{"compound": "monoclinic C4HN5", "space_group": "No. 14", "system": "(010)-plane biaxial strain: +1.6%", "method": "r²SCAN+D3(BJ)", "electron effective mass [m_e]": 2.75}
{"compound": "orthorhombic Ti3Ni3GeSi2", "space_group": "No. 44", "method": "DFT-PBEsol", "remark": "doubtful", "electron effective mass [m_e]": 0.85}
{"compound": "monoclinic InAl2GaP3As", "space_group": "No. 6", "method": "DFT-PBEsol", "remark": "doubtful", "electron effective mass [m_e]": 0.17}
{"compound": "orthorhombic ScSnBr5", "space_group": "No. 71", "method": "WC", "electron effective mass [m_e]": 0.61}
{"compound": "trigonal Hg2Mg2SSe3", "space_group": "No. 156", "method": "GLLB-SC", "electron effective mass [m_e]": 0.10}
{"compound": "rhombohedral Bi3InS2Te4", "space_group": "No. 160", "method": "r²SCAN+D3(BJ)", "electron effective mass [m_e]": 0.23}
{"compound": "monoclinic Ca3V2O8", "space_group": "No. 12", "system": "-1.5% axial strain in the [010] direction", "method": "DFT-PBEsol", "electron effective mass [m_e]": 1.89}
{"compound": "tetragonal ordered Sn0.5Si0.5O2", "space_group": "No. 91", "method": "DFT-r2SCAN", "electron effective mass [m_e]": 0.57}
{"compound": "cubic Ba2LaSbO6", "space_group": "No. 225", "system": "lattice fixed to that of Ba2DySbO6", "method": "PBEsol+SOC", "electron effective mass [m_e]": 0.53}
{"compound": "tetragonal Cu2MnHfS4", "space_group": "No. 121", "system": "biaxially strained by +2% in the (010) plane, cell otherwise fixed", "method": "DFT-r2SCAN", "electron effective mass [m_e]": 1.20}
{"compound": "rhombohedral Sr4N2HBr", "space_group": "No. 166", "method": "DFT-r2SCAN", "electron effective mass [m_e]": 0.79}
{"compound": "tetragonal Ba5Bi2OS", "space_group": "No. 123", "method": "DFT-r2SCAN", "electron effective mass [m_e]": 0.26}
{"compound": "trigonal Mg2BeCd3Te6", "space_group": "No. 156", "method": "DFT (LDA)", "electron effective mass [m_e]": 0.10}
{"compound": "monoclinic H4MnO2Cl2", "space_group": "No. 12", "system": "-3% axial strain in the [001] direction", "method": "LDA+U", "remark": "not the ground state", "electron effective mass [m_e]": 0.42}
{"compound": "orthorhombic ordered Si1.5Ge0.5C", "space_group": "No. 36", "system": "+1% axial strain in the [100] direction", "method": "DFT (LDA)", "electron effective mass [m_e]": 0.31}
{"compound": "YbIn2O4", "space_group": "C2/m", "system": "+3% shear strain between [0001] and [1-100]", "method": "DFT-r2SCAN", "electron effective mass [m_e]": 0.26}
{"compound": "rhombohedral Ca2NCl", "space_group": "No. 166", "method": "DFT (LDA)", "electron effective mass [m_e]": 0.58}
{"compound": "Ga4Al4TeSe7", "space_group": "P3m1", "system": "+1.5% biaxial strain in the (0001) plane, other dimensions held", "method": "rev-vdW-DF2", "electron effective mass [m_e]": 0.13}
{"compound": "monoclinic C2H8IN", "space_group": "No. 12", "method": "DFT (LDA)", "electron effective mass [m_e]": 0.79}
{"compound": "MnGeO4", "space_group": "C2/m", "method": "DFT-PBEsol", "remark": "doubtful", "electron effective mass [m_e]": 0.91}
{"compound": "hexagonal La2S2HF", "space_group": "No. 187", "method": "DFT-HSE06", "electron effective mass [m_e]": 0.40}
{"compound": "NaCu2InTiSe4", "space_group": "P-42m", "method": "TPSS", "electron effective mass [m_e]": 0.73}
{"compound": "orthorhombic ordered AlP0.4As0.6", "space_group": "No. 44", "method": "DFT-PBEsol", "remark": "doubtful", "electron effective mass [m_e]": 0.31}
{"compound": "hexagonal YScCO", "space_group": "No. 186", "method": "DFT-r2SCAN", "electron effective mass [m_e]": 0.83}